Simulation summary

We ran RPBE on r2SCAN geometries on Fe dissolved in WN (tungsten mononitride) in #221 (element-rich limits at μi = μi(pure element) or where a vacancy formation energy reaches zero, other compounds neglected) (remark: not checked against measurements; this route is in doubt) and found that its equilibrium interstitial diffusion activation energy Q in the W-rich limit, measured from its lowest-energy site is 6.31 eV and its equilibrium interstitial diffusion activation energy Q in the N-rich limit, measured from its lowest-energy site is 6.31 eV.